formula	space group	system	theory	E_surf [J m⁻²]
(100)-oriented Y5SbBi4 surface	Immm	6.6 Å slab	r²SCAN	1.12